DFT results

An O atom (bonded to 1 Ga and 2 Zn; 1.70 Å from the defect) at an O vacancy holding two H (charge +2; as one H on metal and a hydroxyl; the missing O was bonded to 2 In and 1 Zn; nearest metals In at 2.1 Å, In at 2.1 Å, Zn at 2.6 Å, Zn at 3.6 Å and Zn at 3.6 Å) in amorphous InGaZnO4 with a low mass density of 5.53 g cm⁻³ was studied in DFT (r2SCAN) (remark: such values missed their lab check; a learned potential made the glass), where its C_Q(¹⁷O) equals 3.40 MHz and its EFG tensor asymmetry equals 0.61.